At the LAK on r2SCAN geometries level, an O atom (bonded to 3 In and 1 Zn at 1.98 to 2.35 Å) in non-crystalline InGaZnO<sub>4</sub> formed by cooling at 270 kelvin per picosecond (pristine, quenched model 2) (remark: such values missed their lab check; a learned potential made the glass) shows a NQCC C_Q for ¹⁷O of 2.58 MHz.

At the HSE06 on r2SCAN geometries level, an O atom (bonded to 2 In and 1 Ga; 2.84 Å from the defect) at interstitial H (charge -1; as H on metal; nearest metals Ga at 1.6 Å, In at 2.5 Å, In at 2.7 Å, Ga at 3.2 Å and Ga at 3.3 Å) in amorphous In-Ga-Zn oxide (In:Ga:Zn = 3:2:1) (remark: such values missed their lab check; a learned potential made the glass; usually not the lowest form at this charge; includes a lasting rearrangement of the glass) shows a NQCC C_Q for ¹⁷O of 3.76 MHz.